{"compound": "bixbyite indium oxide", "space_group": "Ia-3, cubic", "system": "lanthanum on the indium site (LaIn), substitutional on Wyckoff letter d (multiplicity 24), surrounded by 6 oxygen atoms averaging 2.19 Å away", "method": "DD-RSH-CAM", "d_min(La–O), q = +2 [Å]": 2.30, "displacement of La from the lattice site in charge state +2 [Å]": 0.17, "d_min(La–O), q = +1 [Å]": 2.23, "displacement of La from the lattice site in charge state +1 [Å]": 0.08, "d_min(La–O), q = 0 [Å]": 2.29, "displacement of La from the lattice site in charge state 0 [Å]": 0.06}
{"compound": "inverse spinel zinc orthostannate", "space_group": "P4122, tetragonal", "system": "lanthanum on the zinc site (LaZn), 4c Wyckoff site, 4 O neighbors, mean distance 1.99 Å", "method": "r2SCAN meta-GGA", "d_min(La–O), q = +1 [Å]": 2.21, "displacement of La from the lattice site in charge state +1 [Å]": 0.05}
{"compound": "ZrSiO4", "space_group": "I41/amd", "system": "La on Si's site", "method": "DD-RSH-CAM", "d_min(La–O), q = 0 [Å]": 2.12, "displacement of La from the lattice site in charge state 0 [Å]": 0.65, "d_min(La–O), q = -1 [Å]": 2.13, "displacement of La from the lattice site in charge state -1 [Å]": 0.73}
{"compound": "indium gallium zinc oxide (ZnInGaO4)", "space_group": "R3m, rhombohedral", "system": "lanthanum on the gallium site (LaGa)", "method": "r2SCAN meta-GGA", "d_min(La–O), q = +1 [Å]": 2.22, "displacement of La from the lattice site in charge state +1 [Å]": 0.18, "d_min(La–O), q = 0 [Å]": 2.22, "displacement of La from the lattice site in charge state 0 [Å]": 0.11}
{"compound": "β-gallium oxide", "system": "lanthanum on the gallium site (LaGa), 4i site, CN = 6 (O), mean d = 2.00 Å", "method": "r2SCAN meta-GGA", "remark": "this charge state isn't settled", "d_min(La–O), q = +1 [Å]": 2.24, "displacement of La from the lattice site in charge state +1 [Å]": 0.41}
{"compound": "ceria (CeO2)", "system": "lanthanum on the cerium site (LaCe)", "method": "DD-RSH-CAM", "d_min(La–O), q = +3 [Å]": 2.35, "displacement of La from the lattice site in charge state +3 [Å]": 0.07, "d_min(La–O), q = +2 [Å]": 2.35, "displacement of La from the lattice site in charge state +2 [Å]": 0.05, "d_min(La–O), q = +1 [Å]": 2.39, "displacement of La from the lattice site in charge state +1 [Å]": 0.05}
{"compound": "Cu2O", "space_group": "Pn-3m", "system": "La on Cu's site", "method": "r2SCAN meta-GGA", "d_min(La–O), q = +2 [Å]": 2.27, "displacement of La from the lattice site in charge state +2 [Å]": 0.91}
{"compound": "ordered Hf0.5Zr0.5O2", "space_group": "P21, monoclinic", "system": "lanthanum on the zirconium site (LaZr), atomically ordered alloy", "method": "DD-RSH-CAM", "d_min(La–O), q = +1 [Å]": 2.21, "displacement of La from the lattice site in charge state +1 [Å]": 0.24, "d_min(La–O), q = 0 [Å]": 2.30, "displacement of La from the lattice site in charge state 0 [Å]": 0.15, "d_min(La–O), q = -1 [Å]": 2.22, "displacement of La from the lattice site in charge state -1 [Å]": 0.13}
{"compound": "α-tin monoxide", "space_group": "P4/nmm, tetragonal", "system": "lanthanum on the tin site (LaSn)", "method": "HSE06 hybrid DFT", "d_min(La–O), q = +1 [Å]": 2.33, "displacement of La from the lattice site in charge state +1 [Å]": 0.08}
{"compound": "cubic perovskite strontium titanate", "system": "lanthanum on the strontium site (LaSr)", "method": "HSE06 hybrid DFT", "d_min(La–O), q = +1 [Å]": 2.69, "displacement of La from the lattice site in charge state +1 [Å]": 0.01}
{"compound": "HfO2", "space_group": "Pca21", "system": "La on Hf's site", "method": "DD-RSH-CAM", "d_min(La–O), q = +1 [Å]": 2.21, "displacement of La from the lattice site in charge state +1 [Å]": 0.24, "d_min(La–O), q = 0 [Å]": 2.29, "displacement of La from the lattice site in charge state 0 [Å]": 0.15, "d_min(La–O), q = -1 [Å]": 2.21, "displacement of La from the lattice site in charge state -1 [Å]": 0.13}
{"compound": "zirconia (ZrO2)", "space_group": "P42/nmc, tetragonal", "system": "lanthanum on the zirconium site (LaZr)", "method": "r2SCAN meta-GGA", "remark": "this charge state isn't settled", "d_min(La–O), q = +1 [Å]": 2.31, "displacement of La from the lattice site in charge state +1 [Å]": 0.10}
{"compound": "Si2ON2", "space_group": "Cmc21", "system": "La on Si's site", "method": "r2SCAN meta-GGA", "remark": "this charge state isn't settled", "d_min(La–O), q = +3 [Å]": 2.20, "displacement of La from the lattice site in charge state +3 [Å]": 2.48, "d_min(La–O), q = +1 [Å]": 2.13, "displacement of La from the lattice site in charge state +1 [Å]": 1.91}
{"compound": "PZT 50/50 (Pb2ZrTiO6)", "space_group": "R3m, rhombohedral", "system": "lanthanum on the zirconium site (LaZr)", "method": "HSE06 hybrid DFT", "remark": "this charge state isn't settled", "d_min(La–O), q = +3 [Å]": 2.23, "displacement of La from the lattice site in charge state +3 [Å]": 0.27, "d_min(La–O), q = -1 [Å]": 2.24, "displacement of La from the lattice site in charge state -1 [Å]": 0.09}
{"compound": "YAG garnet", "system": "lanthanum on the yttrium site (LaY)", "method": "DD-RSH-CAM", "remark": "this charge state isn't settled", "d_min(La–O), q = +2 [Å]": 2.37, "displacement of La from the lattice site in charge state +2 [Å]": 0.24, "d_min(La–O), q = +1 [Å]": 2.32, "displacement of La from the lattice site in charge state +1 [Å]": 0.04, "d_min(La–O), q = 0 [Å]": 2.39, "displacement of La from the lattice site in charge state 0 [Å]": 0.00}
{"compound": "tetragonal barium titanate", "space_group": "P4mm, tetragonal", "system": "lanthanum on the barium site (LaBa)", "method": "DD-RSH-CAM", "remark": "the perfect host is probably unstable at 0 K", "d_min(La–O), q = +1 [Å]": 2.53, "displacement of La from the lattice site in charge state +1 [Å]": 0.18, "d_min(La–O), q = 0 [Å]": 2.48, "displacement of La from the lattice site in charge state 0 [Å]": 0.24}